methylated a-SiO2 slab modeling SiOCH, bearing 2.8 Si-CH3 groups and 1.4 OH groups per nm², reaction HexSH → C6H13S* + H* (by S-H scission, opening one of the surface's Si-O bonds; HexSH = hexanethiol), cell footprint 1.45 nm² / optB88-vdW//r2SCAN+rVV10 (remark: not checked against measurements; one patch of a glass that a learned potential made; the slab may have a lower form) / reaction energy (from the separated reactants to the adsorbed products) 0.66 eV
reaction Ru(cod)(CO)* → Ru(cod)* + CO* on Ru(0001), cod: 1,5-cyclooctadiene / r2SCAN+rVV10//rev-vdW-DF2 (remark: this method puts whole depositions too far uphill) / reaction energy (each species adsorbed separately) 0.11 eV
CH2C(O)CHC(C)O* + O* -> CHC(O)CHC(C)O* + OH* on Mo (111) / optB88-vdW//rev-vdW-DF2 (remark: not checked against measurements) / reaction energy (each species adsorbed separately) 0.72 eV
surface reaction SiFCH3(ad) → CH3(ad) + SiF(ad) on Si-terminated MoSi2(10-11) (hexagonal phase) / r2SCAN+rVV10//rev-vdW-DF2 (remark: not checked against measurements) / reaction energy (each species adsorbed separately) -0.19 eV
Ir(CH2CHCH2)(CO)3* + O* -> Ir(CH2CCH2)(CO)3* + OH* on Ir (211) / optB88-vdW//rev-vdW-DF2 (remark: this method puts whole depositions too far uphill) / reaction energy (each species adsorbed separately) -0.84 eV
pristine W(110), reaction [C5HF6O2]* + Mo(CO)6 → [C5HF6O2]Mo(CO)5* + CO at a full inhibitor layer of hexafluoroacetylacetone (enol) (bound by Hhfac → C5HO2F6* + ½ H2; 2.0 per nm²), cell footprint 1.48 nm² / optB88-vdW//r2SCAN+rVV10 (remark: not checked against measurements; other bonds change too) / reaction energy (from the separated reactants to the separated products) -0.23 eV
2×1-reconstructed Si0.5Ge0.5(100) surface, one Cl per dimer atom, etch step (*Si)2(*SiCl)GeCl + Cl(g) → Ge-Cl-Si, with the radical bridging the two atoms whose bond has parted (Cl• breaking the Ge-Si dimer bond, from the Ge side), Ge site with initial d(Ge–Cl) = 2.16 Å and d(Ge–Si) = 2.40, 2.41, 2.46 Å, 1.22 nm² supercell / RPBE//r2SCAN+rVV10 (remark: not checked against measurements; its electronic state is in doubt; one random arrangement of the alloy; other bonds change too; without the halogen atom's spin-orbit coupling) / reaction energy (from the separated reactants to the product) -0.63 eV